DFT results

Crystal; Space group; Case; Functional; Remark; Result
cubic GaP (gallium phosphide); No. 216; 1/6[11-2](111) slip, slip between the narrowly spaced planes (glide set), 10×10²⁰ conduction electrons per cubic centimetre; r²SCAN; not checked against measurements; "unstable stacking fault energy γ_usf with relaxation only normal to the slip plane 1391 mJ/m²; fractional slip displacement at the energy maximum, relaxed only along the plane normal 0.5; ideal shear strength (atoms relaxed only normal to the slip plane) 20.69 GPa; γ-surface energy at the full slip vector, atoms relaxed only perpendicular to the slip plane 32.6 mJ/m²"
CO2 adsorbed on Ni/Si-terminated NiSi(111); -; -; rev-vdW-DF2; this method missed its lab check on binding energies; "harmonic ΔG_ads at 200 °C, 10 Pa 0.27 eV; harmonic ΔG_ads at 300 °C, 10 Pa 0.51 eV; harmonic ΔG_ads at 400 °C, 10 Pa 0.75 eV"
amorphous indium gallium zinc oxide with an atomic ratio of In:Ga:Zn = 3:2:1; -; "O atom (bonded to 3 In and 1 Zn; 3.38 Å from the defect) at an O vacancy holding one H (charge -1; as H on metal; the missing O was bonded to 3 In and 1 Ga; nearest metals Ga at 1.6 Å, In at 1.7 Å, In at 2.3 Å, In at 2.5 Å and Ga at 3.7 Å)"; r²SCAN; "such values missed their lab check; a learned potential made the glass; it may ionize in a larger cell; metals trap two of the electrons, and in HSE06 such forms are almost never as stable as charge +1"; "electric quadrupole coupling constant C_Q of the O-17 nucleus -2.23 MHz; EFG tensor asymmetry 0.88"
m-hafnium oxide; -; P replacing O (P_O), O site surrounded by 4 Hf atoms averaging 2.20 Å away, m_tot(q = +3) = 0 μB, m_tot(q = +2) = 1 μB, q = +2 not in its ground-state configuration; r²SCAN; "it has rearranged away from the named sites; one charge is never the lowest (negative U); the host also self-traps holes; such barriers missed their lab check, and real ones can be far lower"; Eb,p (classical, CC diagram, q = +2 before capture) 1.67 eV
Al-terminated θ-CuAl2(110) with 4.3 O atoms per nm², deposited at random and annealed; -; mean of 2 samples, cut with its top layer 1.35 Å above the next (Al) layer, termination variant 1, 163 Å² surface cell; r²SCAN; not checked against measurements; "k∥-conserving fraction of electron reflection 0.40; interband reflection probability of electrons 0.40"
amorphous indium-zinc oxide (2:1 In:Zn); -; "O atom (bonded to 2 In and 1 Zn; to 3 In and 1 Zn without the defect; 3.00 Å from the defect) at an O vacancy holding one H (charge +1; as H on metal; the missing O was bonded to 3 In and 1 Zn; nearest metals Zn at 1.8 Å, In at 2.1 Å, In at 2.3 Å, In at 2.6 Å and In at 3.4 Å)"; LAK on r²SCAN geometries; "such values missed their lab check; a learned potential made the glass; the sign means little, as η is near 1"; electric quadrupole coupling constant C_Q of the O-17 nucleus 1.12 MHz
gaseous HfFCl2⁺; -; singlet, cation of: dichlorofluorohafnium; ωB97X-D3(BJ); -; zero-point vibrational energy (ZPVE) 0.124 eV
WOF4⁺ → F⁺ + WOF3 in the gas phase; -; -; ωB97M-V//ωB97X-D3(BJ); not checked against measurements; E_diss at 0 K 10.06 eV